DFT results

Crystal & Space group & System & Functional & Remark & Result \\
\hline
CHCHCCH* → CHCCHC* + H* on Ir(211) & - & - & r2SCAN+rVV10//rev-vdW-DF2 & not checked against measurements & reaction energy (each species adsorbed separately) -0.07 eV \\
Cu$_2$O(100) with 5.6 bridging OH/nm² (model of native copper oxide) & - & (ethylcyclopentadienyl)(pyrrolyl)ruthenium adsorbed, in-plane cell area 1.43 nm² & rev-vdW-DF2//r2SCAN+rVV10 & not checked against measurements & molecular adsorption energy (negative if bound) -0.97 eV \\
amorphous In-Ga-Zn oxide (In:Ga:Zn = 4:2:3) & - & In atom (neighbours O at 2.09, 2.19, 2.22 and 2.29 Å; H at 1.74 Å; nearest metal Zn at 2.92 Å; 1.74 Å from the defect) at interstitial H (charge -1; as H on metal; nearest metals In at 1.7 Å, In at 2.4 Å, In at 3.1 Å, Zn at 3.3 Å and Zn at 3.6 Å) & r²SCAN & such values missed their lab check, which had only other elements; a learned potential made the glass; usually not the lowest form at this charge & quadrupole coupling C_Q of ¹¹⁵In -365 MHz; field-gradient asymmetry η 0.42 \\
amorphous InGaZnO$_4$ (a-InGaZnO$_4$) & - & O atom (bonded to 2 In and 1 Ga; 1.74 Å from the defect) at interstitial H (charge +1; as a hydroxyl; nearest metals In at 2.5 Å, Ga at 2.6 Å, Ga at 2.7 Å, Zn at 2.7 Å and In at 3.0 Å) & LAK on r2SCAN geometries & such values missed their lab check; a learned potential made the glass & quadrupole coupling C_Q of ¹⁷O 3.13 MHz \\
θ-Al2O3 & C2/m & interstitial H next to interstitial H, charge 0, Cs symmetry, local vibrational mode: the 2nd highest of 5, mainly a rattling of the whole H2 molecule & RPBE at r2SCAN's lattice & - & harmonic wavenumber 1280 cm-1 \\
aqueous Si(NHSiH$_3$)$_2$(OH)-OSiH$_3$ + HF reaction (Si–O cleavage, silicon oxynitride cluster model) & - & plus 3 explicit H2O, etchant conc. 1 M, proceeding associatively & ωB97M-V/SMD//B3LYP-D4 & this method missed its lab check & electronic energy of the reactant complex relative to the separated reactants -26.7 kJ/mol; electronic energy of the first transition state relative to the separated reactants (Si-F forms and 2 H transfers) -12.1 kJ/mol; electronic energy of the first intermediate relative to the separated reactants (adduct) -37.1 kJ/mol; electronic energy of the second transition state relative to the separated reactants (H transfer) -25.2 kJ/mol; electronic energy of the second intermediate relative to the separated reactants (adduct) -32.1 kJ/mol; electronic energy of the third transition state relative to the separated reactants (Si-O breaks) -24.4 kJ/mol \\
gas-phase formation of PtClI(CO)2 and AlClI2 from PtCl2(CO)2 and AlI3 via ligand exchange & - & - & PBE0-D3(BJ)//ωB97X-D3(BJ) & not checked against measurements; the saddle lies below the separated products & activation enthalpy at 298 K (from separated reactants, singlet path) -70.5 kJ/mol \\
O + Ru system (two neutral atoms in free space) & - & lowest electronic state found, head-on collision, vs. center-of-mass energy & scalar-relativistic MP2 & not checked against measurements & distance of closest approach (at 1 eV) 1.271 Å; distance of closest approach (at 3 eV) 1.235 Å; distance of closest approach (at 10 eV) 1.146 Å; distance of closest approach (at 30 eV) 1.008 Å; distance of closest approach (at 100 eV) 0.818 Å; distance of closest approach (at 300 eV) 0.640 Å \\
free-standing 2H-MoS$_2$ monolayer containing Hf_Mo beside V_S & - & - & dielectric-dependent range-separated hybrid r2SCAN & such values missed their lab check & transition level above valence band (+1/0) 0.23 eV; transition level below conduction band (+1/0) 2.52 eV; transition level relative to the vacuum level (+1/0) -6.43 eV; transition level above valence band (0/-1) 1.19 eV; transition level below conduction band (0/-1) 1.56 eV; transition level relative to the vacuum level (0/-1) -5.46 eV \\
MoOBr3 adsorbed on Mo(111) & - & - & optB88-vdW//rev-vdW-DF2 & the same calculation in rev-vdW-DF2 missed its lab check on binding energies; some starts fell apart, so it may be short-lived & harmonic free energy of adsorption at 10 Pa (200 °C) -4.12 eV; harmonic free energy of adsorption at 10 Pa (300 °C) -3.82 eV; harmonic free energy of adsorption at 10 Pa (400 °C) -3.52 eV \\
bare platinum(111) & - & reaction HfCl4 → HfCl3* + Cl* at a full inhibitor layer of bis(dimethylamino)dimethylsilane (bound by SiMe2(NMe2)2 → SiC6H17N2* + ½ H2; 1.2 per nm²), in-plane cell area 1.67 nm² & r2SCAN+rVV10 & - & Bader charge of the reacting Pt atom at the transition state 0.12 e; Bader charge of the reacting Hf atom at the transition state 2.29 e; Bader charge of the reacting Cl atom at the transition state -0.48 e \\
Si & Fd-3m & C on Si's site at the 90° Shockley partial, Burgers vector 1/6⟨112⟩, line along ⟨110⟩, glide plane (111), core structure: glide set, with the double-period reconstruction, one defect per 15.4 Å of line & r²SCAN & this method missed its lab check & binding energy to the dislocation (positive if they attract, Fermi level 0.07 eV above the valence band) 0.90 eV; binding energy to the dislocation (positive if they attract, Fermi level 0.59 eV above the valence band) 0.90 eV \\
amorphous Ga-Zn oxide (Ga:Zn = 2:1) & - & O atom (neighbours Ga at 1.87 Å (which has 3 O), Ga at 1.87 Å (4 O), Ga at 1.93 Å (4 O); 3.18 Å from the defect) at an O vacancy (charge +1; the missing O was bonded to 2 Ga and 1 Zn; nearest metals Zn at 1.9 Å, Ga at 1.9 Å, Ga at 2.5 Å, Ga at 3.1 Å and Ga at 3.2 Å) & r²SCAN & a learned potential made the glass; this form is never the stable one in HSE06 & net s spin on the atom (in its PAW sphere) 0.008 electrons; net p spin on the atom (in its PAW sphere) 0.048 electrons \\
gaseous CuFCl & - & name: chlorofluorocopper & B2GP-PLYP-D3(BJ)//ωB97X-D3(BJ) & - & vertical ionization energy 11.87 eV \\
monoclinic ZrO2 & P21/c & Cl on O's site next to interstitial F, charge +2, on the O site with 3 Zr at 2.05 to 2.16 Å & r²SCAN & such values missed their lab check & initial-state O 1s binding-energy shift from the perfect crystal (one atom 3.2 Å from the defect's centre) 0.59 eV; initial-state O 1s binding-energy shift from the perfect crystal (one atom 3.5 Å from the defect's centre) 0.25 eV; initial-state O 1s binding-energy shift from the perfect crystal (one atom 3.6 Å from the defect's centre) 0.24 eV; initial-state O 1s binding-energy shift from the perfect crystal (one atom 3.8 Å from the defect's centre) 0.21 eV; initial-state O 1s binding-energy shift from the perfect crystal (one atom 4.0 Å from the defect's centre) 0.64 eV \\
HCHO* → CH$_2$* + O* on Ru(0001) & - & - & harmonic transition-state theory on optB88-vdW//rev-vdW-DF2 & the same calculation in rev-vdW-DF2 missed its lab check on barriers & log10 of the forward rate constant in s⁻¹ (200 °C) 5.2; log10 of the forward rate constant in s⁻¹ (300 °C) 6.7; log10 of the forward rate constant in s⁻¹ (400 °C) 7.7; log10 of the backward rate constant in s⁻¹ (300 °C, per site at unit coverages) -3.6; log10 of the reaction probability per collision from the gas (300 °C) -0.1 \\
the intermediate in the aqueous cleavage of the Si-O bond of Si(OH)2-O in the ring Si(OH)2O(SiH2O)4 (a cluster model of SiO2) by OH⁻ & - & 3 further explicit waters, etchant at 1 mol/L, associative path; at this point: adduct & B3LYP-D4/C-PCM & - & Si-O distance (bond to the leaving group) 1.795 Å \\
a-In–Ga–Zn–O with cation ratio In:Ga:Zn = 2:1:1 & - & O atom (bonded to 2 Ga and 1 Zn; 2.66 Å from the defect) at interstitial H (charge -1; as H on metal; nearest metals Zn at 1.7 Å, Zn at 1.8 Å, In at 2.1 Å, In at 3.1 Å and In at 3.3 Å) & LAK on r2SCAN geometries & such values missed their lab check; a learned potential made the glass; usually not the lowest form at this charge & quadrupole coupling C_Q of ¹⁷O 5.14 MHz \\
gas-phase dissociation c-C2H4O → C2H3O (SMILES [CH]1CO1) + H & - & parent molecule: ethylene oxide & CCSD(T)//ωB97X-D3(BJ) & not checked against measurements & bond dissociation energy at 0 K 4.42 eV \\
NbAl$_3$ & No. 139 & F trapped at a vacancy of Al, lowest in energy of the symmetry-distinct Al sites & r2SCAN+rVV10 on rescaled r2SCAN geometries & not checked against measurements & log10 of the vacancies per host atom needed to trap half of the F (100 °C) -21.8; log10 of the vacancies per host atom needed to trap half of the F (400 °C) -12.4; log10 of the vacancies per host atom needed to trap half of the F (800 °C) -8.1 \\
anatase TiO2 with 2 In for Ti and 1 Mo for Ti in 8 formula units & - & lowest arrangement found, stress-free, space group P1, the ideal anatase cell's axes a ≤ b & PBEsol on r2SCAN+rVV10 geometries & not checked against measurements & mean Born effective charge of Mo along a 6.10 e; mean Born effective charge of Mo along b 6.40 e; mean Born effective charge of Mo along c 6.68 e; mean Born effective charge of O along a -2.77 e; mean Born effective charge of O along b -2.86 e; mean Born effective charge of O along c -2.50 e \\
a-In–Ga–Zn–O with cation ratio In:Ga:Zn = 3:1:2 & - & O atom (bonded to 2 In and 1 Ga; 3.03 Å from the defect) at an O vacancy (charge 0; the missing O was bonded to 4 In; nearest metals In at 1.7 Å, In at 2.1 Å, In at 2.2 Å, In at 2.4 Å and Ga at 3.4 Å) & LAK on r2SCAN geometries & such values missed their lab check; a learned potential made the glass; includes a lasting rearrangement of the glass & quadrupole coupling C_Q of ¹⁷O 4.16 MHz \\
Cu & No. 225 & free-standing 0.76 nm thick (110) film, 6 monolayers, 300 K, transport along [1$\bar{1}$0] & PBEsol on rescaled r2SCAN geometries & not checked against measurements & ballistic conductance per width 13.1 G₀/nm; ballistic conductance per cross-sectional area 1.35 ×10¹⁵ S/m²; ratio to the bulk's ballistic conductance per area 1.14; ratio to the bulk's conductivity (at the same constant relaxation time) 1.05 \\
fluorinated monoclinic HfO$_2$($\bar{1}$11) surface at a F coverage of 18.3 nm⁻² & - & reaction Hf* + 4 F* + 2 Hdmae(g) → Hf vacancy + HfF2(dmae)2(g) + 2 HF(g) (dmae = 2-dimethylaminoethoxide) at a top Hf atom (originally bonded to already come out onto the surface, 6.3 Å from its site, and has 6 F), restructured surface, 1.31 nm² supercell & RPBE//r2SCAN+rVV10 & r2SCAN+rVV10 missed its lab check on which materials etch; the last uptake includes an O atom's return to its site; the surface has many rebuilt forms, and lower ones may exist; the surface is metastable, as it has a lower form & overall reaction energy per atom removed 1.73 eV \\